According to DD-PBE0 on HSE06 geometries, Be_Ga–In_Ga in GaN (charge 0, spin 1/2, about C1 symmetry, nucleus: Ga with 4 N at 1.93 to 1.95 Å, 1.94 Å from the atom with the most spin) (remark: the isotropic part lacks core polarization) has a gallium-69 contact hyperfine constant of -92.4 MHz and a b(⁶⁹Ga) (axial hf term, A∥ = a + 2b) of -0.82 MHz. At the HSE level, Al_Ga–Ca_Ga in beta-Ga2O3 (charge 0, spin 1/2, on the Ga site with 6 O at a mean 2.00 Å and the Ga site with 6 O at a mean 2.00 Å, about C1 symmetry, nucleus: Ga with 4 O at 1.83 to 1.87 Å, 4.19 Å from the atom with the most spin) (remark: the isotropic part lacks core polarization) shows a gallium-69 contact hyperfine constant of -7.60 MHz and a b(⁶⁹Ga) (axial hf term, A∥ = a + 2b) of 1.73 MHz.